r2SCAN+rVV10 predicts that P6/mmm TiB2(10-12) on Immm Na2PtO2(001) has a shortest interatomic distance across the interface of 2.02 Å and an interface dipole of 2.39 eV.
r2SCAN+rVV10 with HSE06 band edges predicts that R-3m RbNdS2(10-14) on Fm-3m BaF2(110), fit 2 (remark: 4f levels left out) has a valence band offset of RbNdS₂ with respect to BaF₂ of 4.15 eV and a conduction band offset of RbNdS₂ with respect to BaF₂ of -1.61 eV.